LDA predicts that ordered Hg₂Sn₀.₅Ge₀.₅Se₄ (C2) (remark: doubtful: it includes the strain energy of another functional's geometry) has an energy of mixing ΔE_mix (reference states: Hg₂SnSe₄ and Hg₂GeSe₄, both in space group I-4) of 2.393 meV/atom.